Simulation summary

Calculations on the reaction of adsorbed Al(CH3)2 with adsorbed WBr5 to form adsorbed Al(CH3)2Br and WBr4 on W(110) with harmonic transition-state theory on RPBE//rev-vdW-DF2 (remark: close to its periodic image, so may depend on the cell's size; only an estimate, as no saddle converged; a reactant or product has no intact minimum) yield a log10 of the forward rate constant in s⁻¹ (200 °C, per site at unit coverages) of 10.1, a log10 of the forward rate constant in s⁻¹ (300 °C, per site at unit coverages) of 10.3 and a log10 of the forward rate constant in s⁻¹ (400 °C, per site at unit coverages) of 10.5.